First-principles data

Crystal & System & Theory & Remark & Result \\
\hline
compacted SiO$_{2}$ glass & reaction Si-O + H2 → Si-H + H-O of one molecule with one Si-O bond, at one 1.62 Å bond picked as typical, with the attacked Si bonded to 4 O, and the leaving O to 2 Si at an angle of 137° to the bond & PBE0-D3(BJ) on r2SCAN+rVV10 geometries & barely checked against measurements; the glass is a bond-switching model; probably about 0.2 eV too low, to judge by coupled cluster on molecules & transition-state energy (relative to the free gas and the empty glass) 2.70 eV; activation barrier (from the molecule's lowest state beside the bond) 2.29 eV \\
amorphous Si3N4 with 4.3 F and 4.3 NH per nm² & etch step (*N)SiF3 + Cl(g) → *N• + SiClF3(g) (Cl• breaking the last Si-N back bond, from the Si side; once the site has reacted with 2 HF), at a site where one Si atom starts bonded to F at 1.57, F at 1.58, F at 1.58, N at 1.67 Å, 1.16 nm² cell & r2SCAN+rVV10 & this method missed its lab check on barriers; a higher saddle may lie on the way; its edge-sharing tetrahedra may be unusually reactive; one patch of a glass that a learned potential made; one site of one small amorphous model; semilocal DFT tends to lower or remove radicals' barriers; the surface is metastable, as it has a lower form; without the halogen atom's spin-orbit coupling & transition-state energy (relative to the separated reactants) -0.12 eV \\
amorphous phase of La$_{2}$Hf$_{2}$O$_{7}$ & reaction La-O + H2O → La-OH + H-O of one molecule with one La-O bond, at one 2.5 Å bond picked for a low product, with the attacked La bonded to 7 O, and the leaving O to 2 Hf and 1 La at angles of 105° and 108° to the bond & r2SCAN+rVV10 & barely checked against measurements; a learned potential made the glass; other bonds change too; probably about 0.2 eV too low, to judge by coupled cluster on molecules; the search is unsure in glasses with a metal; the attacked bond doesn't fully break; the energy may include a settling of the glass & transition-state energy (relative to the free gas and the empty glass) -0.20 eV \\
silicon (100)-(2×1) with a single hydrogen on each dimer atom & etch step Cl(g) → Cl (on its neighbour Si), with the surface's Si-Si parted (the first reaction of Cl• near the Si-Si back bond of (*Si)2(*SiH)SiCl), 1.18 nm² cell & RPBE//r2SCAN+rVV10 & r2SCAN+rVV10 missed its lab check on barriers; a barrierless path may exist; another bond may react more easily; its electronic state is in doubt; semilocal DFT tends to lower or remove radicals' barriers; the etchant has already bound at the start; the path was followed in a higher electronic state; the saddle may be that of another motion; without the halogen atom's spin-orbit coupling & transition-state energy (relative to the separated reactants) -1.08 eV \\
amorphous SiOCN with 11% H (modelled as Si40O40N18C10H14) & reaction Si-C + HCl → Si-Cl + H-C of one molecule with one Si-C bond, at one 1.98 Å bond picked for a low product, with the attacked Si bonded to 2 O, 1 N and 1 C, and the leaving C to 2 H and 2 Si at angles of 97°, 109° and 140° to the bond & rev-vdW-DF2 on r2SCAN+rVV10 geometries & barely checked against measurements; the glass is a bond-switching model; other bonds change too; probably about 0.2 eV too low, to judge by coupled cluster on molecules & transition-state energy (relative to the free gas and the empty glass) 1.36 eV; activation barrier (from the molecule's lowest state beside the bond) 1.93 eV \\
non-crystalline silicon oxycarbide containing 9 atom % C but no H (simulation cell Si$_{42}$C$_{10}$O$_{64}$) & reaction Si-C + HCl → Si-Cl + H-C of one molecule with one Si-C bond, mean over 3 typical bonds & r2SCAN on r2SCAN+rVV10 geometries & barely checked against measurements; the glass is a bond-switching model; probably about 0.2 eV too low, to judge by coupled cluster on molecules & transition-state energy (relative to the free gas and the empty glass) 3.55 eV; activation barrier (from the molecule's lowest state beside the bond) 2.59 eV \\
amorphous phase of TiSi$_{2}$O$_{6}$ & reaction Si-O + H2O → Si-OH + H-O of one molecule with one Si-O bond, lowest found in a search over such bonds & r2SCAN on r2SCAN+rVV10 geometries & barely checked against measurements; a learned potential made the glass; probably about 0.2 eV too low, to judge by coupled cluster on molecules; the search is unsure in glasses with a metal; the attacked bond doesn't fully break & transition-state energy (relative to the free gas and the empty glass) 0.04 eV \\
non-crystalline SiOₓ of composition x = 1.75 (Si$_{40}$O$_{70}$ cell) & reaction Si-Si + H2 → Si-H + H-Si of one molecule with one Si-Si bond, lowest found in a search over such bonds & PBE0-D3(BJ) on r2SCAN+rVV10 geometries & barely checked against measurements; the glass is a bond-switching model; probably about 0.2 eV too low, to judge by coupled cluster on molecules & transition-state energy (relative to the free gas and the empty glass) 2.30 eV \\
Ge(110):H (1 H per top Ge) & etch step (*Ge)(*GeH)2Ge(NH2) + HCl(g) → (*Ge)(*GeH)GeCl(NH2) + *GeH2 (HCl breaking the Ge-Ge chain bond), 1.36 nm² cell & HSE06-D3(BJ)//r2SCAN+rVV10 & r2SCAN+rVV10 missed its lab check on barriers; a higher saddle may lie on the way & transition-state energy (relative to the separated reactants) 1.44 eV; reverse barrier 0.66 eV \\
amorphous As2Se3 & reaction As-As + H2 → As-H + H-As of one molecule with one As-As bond, lowest found in a search over such bonds & r2SCAN+rVV10 & barely checked against measurements; a learned potential made the glass; probably about 0.2 eV too low, to judge by coupled cluster on molecules & transition-state energy (relative to the free gas and the empty glass) 1.77 eV \\